compound, case, functional, remark, result
aqueous cleavage of the Si-Si bond of SiH3-SiH3 (a cluster model of silicon) by water, "model with 6 extra explicit waters, reacting associatively in pure water", ωB97M-V/SMD//B3LYP-D4, this method missed its lab check, "free energy of the pre-reaction complex with respect to the isolated reactants at 25 °C 24.4 kJ/mol; free energy of activation from the separated reactants to the first transition state at 25 °C (Si–O bond formation with 2 hydrogen transfers) 114.0 kJ/mol; free energy of intermediate 1 (adduct) at 25 °C with respect to the separated reactants 107.4 kJ/mol; Gibbs energy change from the separated reactants to transition state 2 (Si–Si bond scission) at 25 °C 120.1 kJ/mol; Gibbs free energy of the second intermediate (bond cleaved, new group on the central atom) relative to the separated reactants at 25 °C 103.5 kJ/mol; G(TS3, H transfer) − G(isolated reactants) at 25 °C 103.6 kJ/mol"
the aqueous oxidation of the Si-Si bond of Si(SiH3)(OH)2-SiH3 (a cluster model of silicon) by ClO⁻, "3 further explicit waters, etchant at 1 mol/L, one-step oxidation", PBE0-D3(BJ)/SMD//B3LYP-D4, this method missed its lab check, "free energy of the pre-reaction complex with respect to the isolated reactants at 25 °C 4.6 kJ/mol; Gibbs energy of the transition state relative to the separated reactants (2 Si-O bonds form, Si-Si breaks and O-Cl breaks, 25 °C) 45.9 kJ/mol; Gibbs free energy of the product complex relative to the separated reactants at 25 °C -495.1 kJ/mol"
aqueous cleavage of the Si-O bond of Si(OH)3-OAs(OH)2 (a cluster model of arsenic-doped oxide) by HF with H3PO4, "1 M pre-complexed etchant, +3 explicit H2O, associative route", r²SCAN-D4/SMD//B3LYP-D4, this method missed its lab check, "free energy of the pre-reaction complex with respect to the isolated reactants at 25 °C 1.7 kJ/mol; ΔG‡(TS1) vs. separated reactants (Si–F formation + H transfer, 25 °C) 39.6 kJ/mol; free energy of intermediate 1 (adduct) at 25 °C with respect to the separated reactants 9.2 kJ/mol; ΔG of TS2 vs. separated reactants (H transfer, 25 °C) 12.5 kJ/mol; G_rel of intermediate 2 (adduct, 25 °C, reference: reactants at infinite separation) 19.1 kJ/mol; free energy of the third transition state (Si-O bond breaking) with respect to the isolated reactants at 25 °C 28.0 kJ/mol"
"oxidation of the Ge-Ge bond of cluster-model germanium, GeH(OH)2-GeH3, by H2O2 with added HF in water", "extra explicit H2O: 3, etchant: 1 M and preassociated, oxidation: multistep", r²SCAN-D4/SMD//B3LYP-D4, this method missed its lab check, "free energy of the pre-reaction complex with respect to the isolated reactants at 25 °C 17.1 kJ/mol; ΔG‡(TS1) vs. separated reactants (Ge–O formation + H transfer, 25 °C) 91.7 kJ/mol; free energy of intermediate 1 (adduct) at 25 °C with respect to the separated reactants 36.9 kJ/mol; relative free energy of TS2 at 25 °C (Ge-F bond formation, separated reactants taken as zero) 77.5 kJ/mol; G_rel of intermediate 2 (adduct, 25 °C, reference: reactants at infinite separation) 60.5 kJ/mol; Gibbs energy of the third transition state relative to the separated reactants (Ge-O forms, Ge-Ge breaks, O-O breaks and 2 H transfers, 25 °C) 65.7 kJ/mol"
aqueous cleavage of the Si-N bond of SiCl(OH)2-NHSiH3 (a cluster model of nitride with leftover Cl) by HF with H3PO4, "1 M pre-complexed etchant, +3 explicit H2O, associative route", PBE0-D3(BJ)/SMD//B3LYP-D4, this method missed its lab check, "free energy of the pre-reaction complex with respect to the isolated reactants at 25 °C 8.7 kJ/mol; free energy of intermediate 1 (adduct) at 25 °C with respect to the separated reactants 43.5 kJ/mol; G_rel of intermediate 2 (adduct, 25 °C, reference: reactants at infinite separation) 14.3 kJ/mol; ΔG of TS3 vs. separated reactants (Si-F bond forming, 2 H transfers, 25 °C) 50.5 kJ/mol; free energy of adduct intermediate IM3 with respect to the isolated reactants at 25 °C -11.4 kJ/mol; G_rel of the 4th TS (Si–O bond-breaking step, 25 °C, separated reactants as reference) 32.9 kJ/mol"
the aqueous cleavage of the Si-Sb bond of SiF3-SbH2 (a cluster model of antimony-doped silicon) by OH⁻, "3 further explicit waters, etchant at 1 mol/L, associative path", DLPNO-CCSD(T)/CBS//B3LYP-D4 plus ωB97M-V/SMD solvation, this method missed its lab check, "free energy of the pre-reaction complex with respect to the isolated reactants at 25 °C 36.0 kJ/mol; free energy of intermediate 1 (adduct) at 25 °C with respect to the separated reactants -59.3 kJ/mol; Gibbs energy at 25 °C of the second transition state, where the silicon–antimony bond breaks, referenced to infinitely separated reactants -35.1 kJ/mol; Gibbs free energy of the second intermediate (bond cleaved, new group on the central atom) relative to the separated reactants at 25 °C -57.3 kJ/mol; relative Gibbs energy of IM3 at 25 °C (bond broken, new group bound to the center, separated reactants = 0) -39.1 kJ/mol; Gibbs free energy of the fourth transition state (H transfer) relative to the separated reactants at 25 °C -27.2 kJ/mol"
the aqueous cleavage of the Si-H bond of SiH(SiH3)F-H (a cluster model of silicon) by water, "3 further explicit waters, in pure water, associative path", ωB97M-V/C-PCM//B3LYP-D4, this method missed its lab check, "free energy of the pre-reaction complex with respect to the isolated reactants at 25 °C 18.0 kJ/mol; G_rel of the intermediate (adduct, 25 °C, separated reactants as reference) 75.3 kJ/mol; ΔG‡ of TS2 (Si–H scission with H transfer, 25 °C) measured from the separated reactants 78.7 kJ/mol; Gibbs free energy of the product complex relative to the separated reactants at 25 °C -68.4 kJ/mol"
"breaking of the Sc-N bond in a cluster model of ScN, ScF2(H2O)-NHSc(OH)2(H2O), on reaction with HF in the aqueous phase", "explicit solvation by 3 further H2O, 1 mol dm⁻³ etchant, mechanism in which the metal first coordinates the new ligand", r²SCAN-D4/SMD//B3LYP-D4, "this method missed its lab check; includes the metal's uptake of water; the metal may hold too few waters; forms with a further bridge, which can be much lower, were left out", "free energy of the pre-reaction complex with respect to the isolated reactants at 25 °C -96.2 kJ/mol; Gibbs free energy change at 25 °C from the separated reactants to transition state 1 (Sc-F bond-forming step) -76.6 kJ/mol; relative Gibbs energy ΔG of the intermediate (bond uncleaved, incoming non-water group bound to the metal, 25 °C, separated reactants as zero) -123.9 kJ/mol; ΔG(separated reactants → TS2) for Sc–N bond cleavage with transfer of hydrogen at 25 °C -82.0 kJ/mol; Gibbs free energy of the product complex relative to the separated reactants at 25 °C -185.3 kJ/mol"
aqueous-phase Si–Cl bond breaking induced by the OH⁻ ion in Si(SiH3)3–Cl (model cluster for halogen-etched silicon), "+1 explicit H2O, [etchant] = 1 M, direct attack, no adduct formed", DLPNO-CCSD(T)/CBS//B3LYP-D4 plus ωB97M-V/SMD solvation, "this method missed its lab check; with so few waters the separated reactants lie too high, so the etchant seems too reactive", free energy of the pre-reaction complex with respect to the isolated reactants at 25 °C 31.3 kJ/mol; Gibbs free energy of the product complex relative to the separated reactants at 25 °C -102.7 kJ/mol
the aqueous oxidation of the Ge-Si bond of Ge(SiH3)F2-SiH3 (a cluster model of SiGe) by HO2⁻, "3 further explicit waters, etchant at 1 mol/L, multistep oxidation", ωB97M-V/C-PCM//B3LYP-D4, this method missed its lab check, "free energy of the pre-reaction complex with respect to the isolated reactants at 25 °C 1.7 kJ/mol; free energy of intermediate 1 (adduct) at 25 °C with respect to the separated reactants -3.2 kJ/mol; Gibbs energy of the second transition state relative to the separated reactants (Si-O forms and Ge-O breaks, 25 °C) 5.5 kJ/mol; free energy of the second intermediate with respect to the isolated reactants, bond unbroken, 25 °C -13.8 kJ/mol; relative free energy of intermediate 3 with respect to the isolated reactants (bond broken and not replaced, at 25 °C) -63.7 kJ/mol; Gibbs energy of the fourth transition state relative to the separated reactants (Ge-O forms and O-O breaks, 25 °C) -17.3 kJ/mol"
wet-etch step in which aqueous H2O2 breaks the Hf-O bond of the HfO2 cluster model HfF3-OHf(OH)3 while keeping its own O-O bond, "explicit solvation by 3 further H2O, 1 mol dm⁻³ etchant, mechanism in which the metal first coordinates the new ligand", ωB97M-V/SMD//B3LYP-D4, "this method missed its lab check; includes the metal's uptake of water; the metal may hold too few waters; forms with a further bridge, which can be much lower, were left out", "free energy of the pre-reaction complex with respect to the isolated reactants at 25 °C -104.4 kJ/mol; Gibbs free energy change at 25 °C from the separated reactants to transition state 1 (Hf-O bond-forming step) -82.8 kJ/mol; Gibbs free energy at 25 °C of intermediate Int1 (after the metal binds a new ligand other than water, before bond cleavage) referenced to the infinitely separated reactants -124.7 kJ/mol; ΔG of TS2 vs. separated reactants (H transfer, 25 °C) -123.6 kJ/mol; ΔG(IM2) relative to isolated reactants (bond unbroken, new metal-bound group other than H₂O, T = 25 °C) -146.9 kJ/mol; Gibbs energy ΔG at 25 °C of the third intermediate referenced to the separated reactants (uncleaved bond, new ligand other than water at the metal centre) -137.3 kJ/mol"
the aqueous oxidation of the Si-H bond of Si(OH)3-H by H2O2 with HCl, "3 further explicit waters, etchant at 1 mol/L, its parts already together, multistep oxidation", ωB97M-V/C-PCM//B3LYP-D4, this method missed its lab check, "free energy of the pre-reaction complex with respect to the isolated reactants at 25 °C 18.3 kJ/mol; free energy of activation from the separated reactants to the first transition state at 25 °C (Si–O bond formation with 2 hydrogen transfers) 61.4 kJ/mol; G_rel of the intermediate (adduct, 25 °C, separated reactants as reference) 44.3 kJ/mol; ΔG‡_TS2 vs. infinitely separated reactants, H-O formation, Si-H and O-O scission, 2 H transfers, 25 °C 105.4 kJ/mol; Gibbs free energy of the product complex relative to the separated reactants at 25 °C -442.5 kJ/mol"